triclinic Sr$_2$CoSbO$_6$ in P$\bar{1}$, #2 was studied in r2SCAN (remark: the magnetic order is undecided), where its magnetisation equals 0.00 T.
orthorhombic DyCoSi in Pnma, #62 was studied in r2SCAN (remark: 4f moments left out), where its magnetisation equals 0.00 T, its size of the spin polarisation at Fermi level equals 0.0 % and its lead of parallel spins over the best other order equals -31 meV per magnetic atom.